MgZn<sub>4</sub>O<sub>5</sub> (space group #12), (001) biaxial strain, ε = -1.5% by rigid-ion Morse (force field) => volume 9 Å^3/atom
In<sub>8</sub>Te<sub>3</sub>Se<sub>2</sub>S<sub>3</sub> (space group #99) by PBE => volume 25 Å^3/atom